| Crystal | Theory | Remark | Refractive index at 633 nm |
|---|---|---|---|
| amorphous Si73H27 at 2.134 g/cm³ | r2SCAN with HSE06's shift | a learned potential made the glass; this method failed a lab check: refractive index | 3.633 |
| non-crystalline (Sn$_{0.7}$Si$_{0.3}$)O$_{2}$ | r2SCAN with HSE06's shift | a learned potential made the glass | 1.906 |
| non-crystalline Zn-Hf-Ga-O (cation ratio Zn:Hf:Ga = 65:30:5) | r2SCAN with HSE06's shift | a learned potential made the glass | 2.024 |
| non-crystalline SiN$_{1.083}$ (ρ = 2.686 g/cm³) | r2SCAN with HSE06's shift | a learned potential made the glass; this method failed a lab check: refractive index | 2.200 |
| non-crystalline Si$_{0.165}$B$_{0.753}$N$_{0.082}$:H (15 at.% H, ρ = 2.358 g/cm³) | r2SCAN with HSE06's shift | a learned potential made the glass; this method failed a lab check: refractive index | 3.443 |
| non-crystalline In-Zn-Sn-Mg-O (cation ratio In:Zn:Sn:Mg = 52:25:13:10) | r2SCAN with HSE06's shift | a learned potential made the glass | 2.087 |